Simulation summary

compound, space group, case, method, remark, result
C at the asymmetric 22° grain boundary (10 -9 -1 7)/(5 -11 6 7) in hcp Ru, -, "lowest arrangement found, 6.75 solute atoms per nm²", LAK + Landauer transport, the same calculation in r2SCAN missed its lab check on pure metals' clean boundaries, specific resistance added to the clean boundary's 0.093 fΩ m²; specific resistance 0.757 fΩ m²; mean electron reflection probability (incident from the (10 -9 -1 7) grain) 54.1 %; mean electron reflection probability (incident from the (5 -11 6 7) grain) 55.2 %; Landauer conductance per area 0.7219 ×10¹⁵ S/m²
nitrogen substituting for oxygen in amorphous indium gallium oxide with In:Ga = 3:1, -, "at an O site originally bonded to In at 2.06 Å, In at 2.07 Å, In at 2.10 Å", DD-PBE0, "a learned potential made the glass; not checked against measurements, and a related check on crystals missed; one site in one model", transition level below conduction band (+1/-1) 0.38 eV; transition level above valence band (+1/-1) 2.61 eV
interface model 3 of SiO₂ on Si(001), -, "Si dangling bond (backed by three Si, a centre of the Pb family) with P in place of the Si near the interface, 0.9 Å into the Si from interface 1", HISS, one site in one model; shallow levels aren't counted, stable charge across the gap of Si 0.00 e
"Be and Ge co-doped wurtzite AlN (4.17% and 4.17% of cation sites, respectively)", -, "stress-free, one quasi-random Al44Be2Ge2N48 cell", r2SCAN+rVV10, -, mean Born effective charge of Al (perpendicular to c) 2.53 e; mean Born effective charge of Al (along c) 2.69 e; mean Born effective charge of Be (perpendicular to c) 1.81 e; mean Born effective charge of Be (along c) 1.85 e; mean Born effective charge of Ge (perpendicular to c) 2.97 e; mean Born effective charge of Ge (along c) 3.15 e
amorphous InGaZnO_x (In/Ga/Zn molar ratio 4/1/1), -, "In atom (neighbours O at 2.13, 2.14, 2.17, 2.27 and 2.34 Å; H at 1.85 Å; nearest metal In at 3.15 Å; 1.84 Å from the defect) at interstitial H (charge -1; as H on metal; nearest metals In at 1.8 Å, In at 1.9 Å, Zn at 3.1 Å, In at 3.3 Å and Ga at 3.3 Å)", HSE06 ΔSCF on r2SCAN geometries, "not checked against measurements; a learned potential made the glass; usually not the lowest form at this charge; without the cell's charged background, about 0.2 eV higher per unit of positive charge", core-level In 3d binding-energy shift (relative to its element's mean in the defect-free film) -0.04 eV
interstitial H near the GeO₂/Ge(001) interface, -, "2.4 Å into the amorphous GeO2 from interface 1, bonded to 1 O at charge +1, bonded to 1 O at charge -1", HSE06, "one site in one model; one charge is only metastable; the H stays a proton, with its electrons on the stack's own atoms; its depth differs with its charge; this method missed its lab check; includes rebonding", mass-weighted displacement ΔQ between the charge states (+1/0) 16.0 amu^½ Å
gaseous Ru(CO)4⁻, -, "doublet, anion of: tetracarbonylruthenium", ωB97X-D3(BJ), -, Hirshfeld charge on the Ru atom 0.05 e; least positive Hirshfeld charge on one carbonyl ligand -0.27 e; most positive Hirshfeld charge on one carbonyl ligand -0.26 e; Hirshfeld spin population on the Ru atom 0.31; lowest Hirshfeld spin population on one carbonyl ligand 0.11; highest Hirshfeld spin population on one carbonyl ligand 0.24
α-cristobalite SiO₂(101) with single silanols (one OH per surface Si) at 4.9 per nm², -, "reaction O-AlMeCl* + NH3 → O-AlCl(NH2)* + CH4 (co-reactant's ligand exchange; following O-H* + AlMe2Cl → O-AlMeCl* + CH4; the grafted Al is bonded to one O and one OH of the surface), 1.63 nm² cell", r2SCAN+rVV10, the saddle covers only part of the step, zero-point correction to the activation barrier (from the adsorbed state) -0.10 eV; zero-point correction to the transition-state energy (relative to the separated reactants) 0.03 eV
the reaction Al(CH3)3F* → Al(CH3)3* + F* on W(110), -, -, harmonic transition-state theory on RPBE//rev-vdW-DF2, "only an estimate, as no saddle converged", "log10 of the backward rate constant in s⁻¹ (300 °C, per site at unit coverages) 11.4"
gas-phase reaction Si(NHEt)(OMe)3 → Si(NH2)(OMe)3 + C2H4, -, -, transition-state theory on r2SCAN-D4//PBE0-D3(BJ), not checked against measurements, log10 of the high-pressure rate constant in s⁻¹ (200 °C) -19.1; log10 of the high-pressure rate constant in s⁻¹ (300 °C) -13.4; log10 of the high-pressure rate constant in s⁻¹ (400 °C) -9.4
SiHN(CH3)2 adsorbed on Si-terminated CoSi2(111), -, -, rev-vdW-DF2, -, net Bader charge on the adsorbate -0.06 e; work function change on adsorption (one adsorbate per 1.12 nm²) -1.05 eV; highest harmonic wavenumber of the adsorbate 3029 cm-1
3-atom Ti cluster on the TiN(111) surface terminated with a monolayer of O substituting for the next N layer, -, lowest heaped or upright form, r2SCAN+rVV10, an idealized termination, shortest Ti-Ti distance within the cluster 2.60 Å; shortest distance to a surface O atom 1.89 Å; net Bader charge on the cluster 2.70 e; net Hirshfeld spin moment on the cluster 3.0 μB; adhesion energy against the free cluster frozen in this shape (positive if bound) 8.73 eV
isolated neutral Cr–W atom pair, -, "lowest electronic state found, relative to the separate atoms", scalar-relativistic PBE0, "not checked against measurements; lacks spin-orbit coupling, which matters here", interaction energy (1.6 Å apart) 1.966 eV; interaction energy (1.8 Å apart) -0.608 eV; interaction energy (2 Å apart) -1.271 eV
"P42/nmc tetragonal HfO₂, Er on 6.25% of cation sites, compensating O vacancies on 1.56% of O sites", -, "clamped to the polar phase's (001) plane at 0% biaxial strain, in its own lowest orientation, one quasi-random Hf30Er2O63 cell", r2SCAN+rVV10, "not checked against measurements; the tetragonal cell is distorted, and is tetragonal only on average", mean optical permittivity 4.68
the gas-phase reaction Al(CH3CH(CH3)O)(CH3)2 → Al(CH3CH(CH3)O)(CH3) + CH3, -, -, a collision-limit estimate on ωB97M(2)//PBE0-D3(BJ) with Lindemann falloff, not checked against measurements, "log10 of an upper bound on the rate constant in s⁻¹ (300 °C, in 100 Pa of N2) -14.0"
clean Si(001)-(2×1) surface, -, "reaction As (second layer) + Si (top layer) → As (top layer) + Si (second layer) (direct exchange between the top two layers; the two bonded atoms swap places directly, with no adatom or vacancy to help), 2.36 nm² cell", RPBE//r2SCAN+rVV10, not checked against measurements; a bare dimer is flat rather than buckled in some state, activation barrier 1.02 eV; reverse barrier 1.89 eV
"GaN(0001), with NH2 on three in four of the top Ga atoms and NH3 on the rest", -, "band of the rock of NH2 bonded to Ga (mixed with the wag of NH2 bonded to Ga; the 2nd highest in wavenumber of 3 such; 4 modes per cell), 1.0 nm² cell", r2SCAN+rVV10, the slab has an unscreened polarization field, harmonic wavenumber (intensity-weighted mean) 824 cm-1; harmonic wavenumber with D in place of H 611 cm-1
gas-phase dissociative electron attachment e⁻ + YMe2(OH) → YMe2⁻ + OH, -, -, B2GP-PLYP-D3(BJ)//ωB97X-D3(BJ), not checked against measurements, thermochemical threshold energy at 0 K 4.50 eV
"thermal ALD of Ir on Ir(211) from Ir(MeCp)(chd), then HCOOH", -, "doses: 10 Pa for 2 s then 100 Pa for 10 s, with 5 s purges, chd: 1,3-cyclohexadiene", a mean-field microkinetic model on r2SCAN+rVV10//rev-vdW-DF2 (worse than guessing on published processes), "this model missed its lab check; every site acts as a step edge in the model; the precursor already loosens a ligand as it lands; the model has no sink for the precursor's carbon, so any that stays limits growth; no growth of Ir, with solid C favoured; that may be false, as this functional puts deposition too far uphill; not yet steady; may be a numerical spike", net Ir growth per cycle (100 °C) 0.026 atoms/nm²
a-InGaZnO₄ obtained at a quenching rate of 270 K ps⁻¹, -, "Zn atom (bonded to 6 O; 3.65 Å from the defect) at interstitial H (charge -1; as H on metal; nearest metals Zn at 1.7 Å, In at 1.9 Å, Zn at 2.6 Å, Ga at 2.8 Å and Ga at 3.0 Å)", HSE06 on r2SCAN geometries, such values missed their lab check; a learned potential made the glass; usually not the lowest form at this charge, quadrupole coupling C_Q of ⁶⁷Zn -23.9 MHz
intermediate in the aqueous cleavage of the Si-Si bond of SiH2(OH)-SiH2BH3⁻ (a cluster model of boron-doped silicon) by HF2⁻, -, "3 further explicit waters, etchant at 1 mol/L, associative path; at this point: adduct", B3LYP-D4/C-PCM, continuum solvation is poor at so high a charge, Si-Si distance (bond to the leaving group) 2.355 Å; Si-F distance (new bond) 1.920 Å; angle between the new bond and the bond to the leaving group 92 degrees
gas-phase electron-impact dissociative ionization VO(NH₂)₃ + e⁻ → NH₂⁺ + VO(NH₂)₂ + 2e⁻, -, -, r2SCAN-D4//ωB97X-D3(BJ), not checked against measurements, thermochemical threshold energy at 0 K 14.30 eV
gaseous CH3CHCO, -, 10 Pa in 100 Pa of N2, unimolecular rate theory on CCSD(T)//PBE0-D3(BJ), "the same calculation in ωB97M-V missed its lab check on main-group rates; faster routes may be missing; the fastest channel needs a change of spin, so may be far slower", log10 of an upper bound on the total one-step unimolecular decomposition rate in s⁻¹ (100 °C) -24.1; log10 of an upper bound on the total one-step unimolecular decomposition rate in s⁻¹ (200 °C) -15.6; log10 of an upper bound on the total one-step unimolecular decomposition rate in s⁻¹ (300 °C) -10.2; log10 of an upper bound on the total one-step unimolecular decomposition rate in s⁻¹ (400 °C) -6.5; temperature at which an upper bound on the total one-step unimolecular decomposition rate reaches 0.01 s⁻¹ 595 °C
rutile-structured TiO₂ with 1 scandium substituted for titanium and 1 interstitially incorporated lithium per 8 formula units, -, "lowest arrangement found, stress-free, space group P1, the ideal rutile cell's axes a ≤ b, single domain at 0 K and fixed strain", r2SCAN+rVV10 with PBEsol's Born charges and ε∞, "this method missed its lab check; functionals disagree on whether it's polar; the cell is polar, so this may be a frozen ferroelectric's response; undoped rutile TiO2 comes out much too soft", lowest principal static permittivity 96.4; middle principal static permittivity 146; highest principal static permittivity 221
C, "Fd3̄m, #227", "in shear on (111) along [-1-12], other stresses relaxed", r2SCAN, -, "shortest C-C distance (among the unstrained crystal's neighbours, at the highest stress) 1.44 Å; longest C-C distance (among the unstrained crystal's neighbours, at the highest stress) 1.71 Å"
"breaking of the Si-O bond in a cluster model of SiO₂, Si(OSiH₃)(OH)F-OSiH₃, on reaction with HF₂⁻ in the aqueous phase", -, "3 further explicit waters, etchant at 1 mol/L, associative path", r2SCAN-D4/SMD//B3LYP-D4, this method missed its lab check, "Gibbs energy of the reactant complex relative to the separated reactants (25 °C) 9.1 kJ/mol; Gibbs energy of the first transition state relative to the separated reactants (Si-F forms and 2 H transfers, 25 °C) 24.7 kJ/mol; Gibbs energy of the intermediate relative to the separated reactants (adduct, 25 °C) 4.0 kJ/mol; Gibbs energy of the second transition state relative to the separated reactants (Si-O breaks and H transfer, 25 °C) 37.1 kJ/mol; Gibbs energy of the product complex relative to the separated reactants (25 °C) -6.2 kJ/mol"
oxygen vacancy complexed with hydrogen in the vicinity of the interface of amorphous Al₂O₃ with bixbyite-type In₂O₃(001), -, 7.3 Å into the bixbyite In2O3 from interface 1, HISS, one site in one model; a metastable level in HSE06; the passivant doesn't stay bonded at the defect; the same calculation in HSE06 missed its lab check, transition level above valence band of bixbyite In2O3 (+2/+1) 2.03 eV
O-vacancy defect near the interface of an amorphous Al₂O₃ film on amorphous InGaZn₄O₇, -, "5.0 Å into the amorphous InGaZn4O7 from interface 1, at a site bonded to 1 Ga + 3 Zn", HISS, one site in one model; a metastable level in HSE06; includes a wider rearrangement of the stack; the same calculation in HSE06 missed its lab check, transition level above valence band of amorphous InGaZn4O7 (+1/0) 1.72 eV
beta-Ga₂O₃, -, "vacancy–vacancy defect pair (Vac_Ga–Vac_O), charge 0, spin 1/2, on the Ga site with 4 O at a mean 1.84 Å and the O site with 3 Ga at a mean 1.91 Å, about Cs symmetry, nucleus: Ga with 4 O at 1.81 to 1.89 Å, 3.29 Å from the atom with the most spin, mean of 2 alike", HSE06, the isotropic part lacks core polarization, isotropic ⁶⁹Ga hyperfine coupling a -2.45 MHz; axial ⁶⁹Ga hyperfine coupling b (A∥ = a + 2b) 0.43 MHz
parallel WSe₂ bilayer at 50% of the in-plane displacement from AbA BcB to AbA CaC, -, "sites lettered from the bottom, anions in capitals, doped by two symmetric gates, carriers at 300 K, atoms held fixed", rev-vdW-DF2, not checked against measurements, electronic free energy relative to AbA BcB stacking with 3×10¹³ holes per cm² 17.21 meV per unit cell; electronic free energy relative to AbA BcB stacking with 1×10¹³ holes per cm² 16.77 meV per unit cell; electronic free energy relative to AbA BcB stacking with 0.3×10¹³ holes per cm² 16.52 meV per unit cell; electronic free energy relative to AbA BcB stacking with no carriers 16.40 meV per unit cell; electronic free energy relative to AbA BcB stacking with 0.3×10¹³ electrons per cm² 16.41 meV per unit cell; electronic free energy relative to AbA BcB stacking with 1×10¹³ electrons per cm² 16.40 meV per unit cell
an O vacancy with added S near the interface of amorphous SiO2 on amorphous InGaZnO4, -, 0.8 Å into the amorphous InGaZnO4 from interface 1, HSE06, one site in one model, "net spin moment (charge state +4) 0.00 μB; length of the S atom's shortest bond, to O (charge state +4) 1.558 Å; intrinsic atomic orbital (IAO) charge of the S atom (charge state +4) 0.89 e"
amorphous InGaZnO_x (In/Ga/Zn molar ratio 1/1/4), -, "Zn atom (bonded to 4 O; 3.92 Å from the defect) at an O vacancy holding two H (charge +2; as one H on metal and a hydroxyl; the missing O was bonded to 4 Zn; nearest metals Zn at 2.0 Å, Zn at 2.3 Å, Zn at 2.3 Å, Zn at 2.3 Å and Zn at 3.5 Å)", LAK on r2SCAN geometries, such values missed their lab check; a learned potential made the glass, quadrupole coupling C_Q of ⁶⁷Zn -16.7 MHz